1. (001) In8Sn surface (I4/mmm, no. 139): r2SCAN meta-GGA work function φ 4.02 eV
2. MgZn2Te3 (Imm2, no. 44): strained cells' stresses (r²SCAN+rVV10) longitudinal elastic modulus (AMSET input) 73 GPa
3. BaAs2 (Pc, no. 7): a fit to the RPA's screening (on r²SCAN's bands) inverse screening radius 1.17 Å⁻¹
4. HgZn2Te3 (Cc, no. 9): r²SCAN with spin-orbit coupling linear spin-splitting coefficient at the conduction band minimum (r2SCAN) 0.07 eV Å, Rashba character of the spin texture around the conduction band minimum in r²SCAN 14 %, uniaxial spin fraction at the CB edge (r2SCAN) 77 %, overall proportion of CBM spin polarization along one axis from r2SCAN 77 %, r2SCAN VBM valley splitting 0.000 meV